With r²SCAN, we obtain for Tl2TiO3 (space group Pnma) an average Bader volume of Tl of 31.1 Å3, an average Bader volume of Ti of 7.8 Å3 and an average Bader volume of O of 15.3 Å3.

Calculations on Zr3Rh2Cu (space group Cmmm) with r²SCAN yield a ratio of absorption cross-section to particle volume for a small sphere suspended in water at wavelengths of 400 to 700 nm of 20 μm²/μm³ and a ratio of absorption cross-section to particle volume for a small sphere suspended in water at wavelengths of 700 to 1350 nm of 4.5 μm²/μm³.

Calculations on SrBiO3 (space group R-3) with r²SCAN yield a position of the reflectivity dip of 400 nm and a dip reflectivity R_dip of 12 %.

Calculations on CaV2(PO4)3 (space group C2) with r²SCAN+U yield an effective mass of electrons of 26.00 m0.

Calculations on Ag4SbSe5 (space group I4/m) with r²SCAN yield a formation enthalpy of -0.14 eV atom⁻¹.

With r²SCAN, we obtain for Cu3Ti(PO4)4 (space group Pm) a rigidity modulus of 28.0 GPa, a modulus of elasticity in tension of 69.6 GPa, a Poisson ratio of 0.24, a ρ of 3.48 g/cm3, a bulk modulus B of 37.5 GPa and a universal anisotropy index A^U of 11.

With r²SCAN, we obtain for SrCaAg2 (space group P4/mmm) a Ca–Ag nearest-neighbor distance of 3.29 Å and a Sr–Ag nearest-neighbor distance of 3.29 Å.

With r²SCAN, we obtain for Li3TaO4 (space group Pmn21) a ∂E_g/∂p of 45.1 meV/GPa, a theoretical volume deformation potential of the band gap a_V of -2.71 eV, a theoretical logarithmic volume derivative of the minimum direct bandgap of -4.71 eV and a bulk modulus B of 60.0 GPa.

With r²SCAN+rVV10 shifted to the HSE06 gap, we obtain for Pb3Po2Br2 (space group C2/m) a theoretical energy difference ΔE (absorption onset minus band gap) of 0.17 eV and an E_onset (direct absorption, α = 10/μm) of 1.92 eV.

With HSE, we obtain for LiCdZn2F8 (space group C2/m) a theoretical single-spin-channel band gap of 6.90 eV.

With r²SCAN+rVV10, we obtain for La6SiP2S3 (space group C2/m) a compression modulus of 77 GPa.

Calculations on Mg2TiRh3 (space group Cmmm) with r²SCAN yield a number of electrons in occupied 3d states per Ti atom of 2.7, a mean energy of the filled titanium 3d states measured from the Fermi level of -2.61 eV, a number of electrons in occupied 4d states per Rh atom of 8.6 and a mean energy of the filled rhodium 4d states measured from the Fermi level of -2.48 eV.

Calculations on Ag5TeSe2 (space group I4/mmm) with r²SCAN+rVV10 yield an average interband dielectric loss factor ε″ over the 800–2500 nm band of 6.9.

With r²SCAN, we obtain for Tb3SbO7 (space group Cmcm) (remark: 4f levels left out) an E_hull of 0.0 meV per atom, a ρ of 8.03 g/cm3 and a formation energy E_f calculated with spin–orbit coupling (SOC) of -3.243 eV atom⁻¹.

Calculations on CsSb(AsO4)2 (space group P-3) with r²SCAN yield a number of electrons in occupied 5p states per Cs atom of 6.0, a band center ε_5p − E_VBM of occupied Cs states of -5.08 eV, a number of electrons in occupied 5s states per Sb atom of 0.7, a band center ε_5s − E_VBM of occupied Sb states of -9.11 eV, a number of electrons in occupied 5p states per Sb atom of 1.1 and a band center ε_5p − E_VBM of occupied Sb states of -5.79 eV.

With r²SCAN+rVV10, we obtain for C14H19IN2 (space group P-1) an E_hull of 129 meV per atom, an atomization energy per atom of 4.64 eV atom⁻¹, a ρ of 1.66 g/cm3 and a formation energy E_f calculated with spin–orbit coupling (SOC) of -0.101 eV atom⁻¹.

With r²SCAN+U+rVV10, we obtain for CsMnI2Cl (space group P4/mmm) a number of electrons in occupied 3p states per Cl atom of 5.7 and a band center ε_3p − E_VBM of occupied Cl states of -2.45 eV.

With r²SCAN, we obtain for NiIr (space group R-3m) a spectral width of the hyperbolic regime of 0.00 eV and an average interband dielectric loss factor ε″ over the 800–2500 nm band of 66.

Calculations on Sr2HfGeO6 (space group P4/mmm) with HSE yield a theoretical E_g (direct) of 4.32 eV, a theoretical band gap in the presence of spin-orbit coupling of 3.97 eV and a theoretical minimum direct band gap with spin-orbit coupling of 4.18 eV.

With r²SCAN, we obtain for Sr2Pt2In3 (space group C2/m) a ħω_p (intraband, unscreened) of 4.02 eV, a lowest of the three principal unscreened plasma energies of 3.07 eV, a lowest plasmon energy of 11.32 eV, a −ε′/ε″ (633 nm) of 0.28, a total solar absorptance of an opaque surface of 41 % and a luminous transmittance of a 10 nm thick film of 29 %.

Calculations on CdIn2GeN4 (space group I-42m) with r²SCAN yield an average Bader volume of Cd of 17.0 Å3, an average Bader volume of In of 15.0 Å3, an average Bader volume of Ge of 9.0 Å3 and an average Bader volume of N of 14.6 Å3.

With r²SCAN+U, we obtain for MgNiPdF6 (space group P4_2nm) a Weiss temperature θ_W of -59 K.

Calculations on ScRhCuZn (space group I-4m2) with r²SCAN yield an average Bader volume of Sc of 9.9 Å3, an average Bader volume of Rh of 20.2 Å3, an average Bader volume of Cu of 14.7 Å3 and an average Bader volume of Zn of 13.8 Å3.

Calculations on La4RuIn12 (space group Im-3m) with r²SCAN yield an average Bader volume of La of 24.1 Å3, an average Bader volume of Ru of 22.9 Å3 and an average Bader volume of In of 26.7 Å3.

With r²SCAN, we obtain for CaAl11 (space group I4_1/amd) a nearest-neighbour spacing d(Al–Al) of 2.69 Å and a Ca–Al nearest-neighbor distance of 3.44 Å.

With r²SCAN+rVV10, we obtain for K3La2ScTe6 (space group C2/m) a band center ε_3d − E_VBM of occupied Sc states of -1.61 eV, a number of electrons in occupied 5s states per Te atom of 1.8, a band center ε_5s − E_VBM of occupied Te states of -9.86 eV, a number of electrons in occupied 5p states per Te atom of 4.8 and a band center ε_5p − E_VBM of occupied Te states of -1.46 eV.

With r²SCAN, we obtain for Hf2ZrAs (space group Cmcm) a Hf 5d projected DOS at the Fermi level (states/eV per Hf atom) of 0.69, a Zr 4d projected DOS at the Fermi level (states/eV per Zr atom) of 0.64, an As 4s projected DOS at the Fermi level (states/eV per As atom) of 0.017 and an As 4p projected DOS at the Fermi level (states/eV per As atom) of 0.047.

With r²SCAN, we obtain for Sr2CuO2Se (space group P4/mmm) a separation of the two highest valence bands in the VBM spin channel of 0.00 eV.

With r²SCAN+U, we obtain for Cs2Co2Mo3O12 (space group P212121) an average Bader volume of Cs of 35.3 Å3, an average Bader volume of Co of 9.1 Å3, an average Bader volume of Mo of 11.0 Å3 and an average Bader volume of O of 16.5 Å3.

With r²SCAN, we obtain for Ni6ZnSn (space group P-6m2) a compression modulus of 184 GPa.

Calculations on Sr2CaMg (space group Imm2) with r²SCAN yield a mean Bader effective charge Q_B of Sr of 0.97 e, a mean Bader effective charge Q_B of Ca of 0.12 e and a mean Bader effective charge Q_B of Mg of -2.05 e.

With r²SCAN, we obtain for VSiP (space group C2/m) a mean Bader effective charge Q_B of V of 1.01 e, a mean Bader effective charge Q_B of Si of -0.19 e and a mean Bader effective charge Q_B of P of -0.82 e.